Calculated properties

surface reaction Hf(NH$_{2}$)Cl$_{2}$_ads → Hf(NH)Cl$_{2}$_ads + H_ads on HfN(100), Hf/N termination
functional: RPBE//rev-vdW-DF2
remark: the barrier may be too low, as DFT didn't follow the whole path
activation barrier from the adsorbed reactant: 0.69 eV

surface step (CH₃)₂NNH₂* → N(CH₃)₂* + NH₂* on Ir (111) precovered by 1.9 (Cp) per nm², 1.61 nm² cell
functional: RPBE//rev-vdW-DF2
remark: the layer has a lower arrangement that the search missed
activation barrier from the adsorbed reactant: 0.43 eV

reaction iPr-amd* → CH3CH(CH3)NCCH3* + CH3CH(CH3)N* on Al/Cu-terminated θ-CuAl2(101), iPr-amd: N,N'-diisopropylacetamidinate
functional: RPBE//rev-vdW-DF2
activation barrier from the adsorbed reactant: 1.25 eV

splitting of adsorbed SiI$_{3}$ into adsorbed SiI$_{2}$ and one iodine adatom on the silicon-terminated (10-11) plane of hexagonal MoSi$_{2}$
functional: optB88-vdW//rev-vdW-DF2
remark: the same calculation in rev-vdW-DF2 missed its lab check; the surface itself rearranges; an adsorbate has partly split; further bonds break past the saddle
activation barrier from the adsorbed reactant: 0.06 eV